First-principles data

According to PBE, Li2GeTeO6 in R3 (remark: doubtful) has a hole mass (harmonic mean over directions) of 2.144 m_e. At the LDA level, CdSnO3 in C2/m, #12 (+2% (010) biaxial strain) (remark: doubtful) shows a hole mass (harmonic mean over directions) of 2.801 m_e. At the PBEsol level, La5YO9 in R3, #146 (+2.4% (0001) biaxial strain) shows a hole mass (harmonic mean over directions) of 2.071 m_e. According to PBEsol, YTaO4 in P21, #4 (-1% (001) biaxial strain) has a hole mass (harmonic mean over directions) of 1.786 m_e, an energy relative to the unstrained cell of 2.818 meV/atom and a mean in-plane stress, positive in tension of -3.674 GPa. According to PBE+D4, Al2SiO5 in Pnma, #62 (using the Ga2SiO5 cell parameters) has a hole mass (harmonic mean over directions) of 2.542 m_e. At the LDA level, CSi2O6 in C222, #21 (remark: doubtful) shows a hole mass (harmonic mean over directions) of 2.252 m_e. At the r²SCAN level, TaNbO5 in P2/m, #10 (+2.4% (001) biaxial strain) (remark: doubtful) shows a hole mass (harmonic mean over directions) of 5.115 m_e. According to PBE+D3(BJ), beta-Si3N4 has a hole mass (harmonic mean over directions) of 0.982 m_e. At the PBEsol level, ordered SrHf0.5Zr0.5O3 in I4/m, #87 (remark: doubtful) shows a hole mass (harmonic mean over directions) of 2.467 m_e. At the PBEsol level, ScZnAlO4 in R3m (remark: doubtful) shows a hole mass (harmonic mean over directions) of 1.081 m_e. At the PBEsol level, AuAlTi2O6 in Pmm2, #25 (at 10 GPa) (remark: doubtful) shows a hole mass (harmonic mean over directions) of 2.135 m_e. At the PBEsol level, ordered YIn0.5Ga0.5O3 in P-6m2, #187 (uniaxial [1-100] strain of -1%) shows a hole mass (harmonic mean over directions) of 1.172 m_e, an energy relative to the unstrained cell of 0.689 meV/atom and a uniaxial stress, positive in tension of -1.548 GPa. At the BLYP level, ordered Sn0.25Ge0.25Si0.5O2 in Imm2, #44 (+1% (010) biaxial strain) shows a hole mass (harmonic mean over directions) of 1.421 m_e. At the r2SCAN+D3(BJ) level, In3Ga2AlP6 in Cm, #8 shows a hole mass (harmonic mean over directions) of 0.287 m_e. According to LDA, ordered PbZr0.6Ti0.4O3 in R3m, #160 (+2.4% (0001) biaxial strain) has a hole mass (harmonic mean over directions) of 1.877 m_e. At the LDA level, WMo3Te8 in Imm2 shows a hole mass (harmonic mean over directions) of 1.375 m_e. At the r²SCAN level, Be2ZnF6 in C222 (+0.8% biaxial strain in the (001) plane) shows a hole mass (harmonic mean over directions) of 3.897 m_e, an energy relative to the unstrained cell of 0.108 meV/atom and a mean in-plane stress, positive in tension of 0.329 GPa. At the r²SCAN level, Mg3NiO4 in Pm-3m, #221 (remark: doubtful) shows a hole mass (harmonic mean over directions) of 1.184 m_e. According to PBEsol, cubic SrZrO3 in Pm-3m (remark: doubtful) has a hole mass (harmonic mean over directions) of 1.232 m_e. At the LDA level, cubic perovskite CaHfO3 (at 3 GPa) (remark: doubtful) shows a hole mass (harmonic mean over directions) of 1.195 m_e. According to PW91, SrSnZr2O6 in Pmm2 (remark: doubtful) has a hole mass (harmonic mean over directions) of 2.120 m_e. According to revTPSS, an atomically thin sheet of GaTe (using the GaSe cell parameters) (remark: doubtful) has a hole mass (harmonic mean over directions) of 0.176 m_e. According to PBEsol, ordered PbHf0.5Zr0.5O3 in Fm-3m, #225 (remark: doubtful) has a hole mass (harmonic mean over directions) of 0.711 m_e. At the AM05 level, NaCl-type RbH shows a hole mass (harmonic mean over directions) of 0.838 m_e.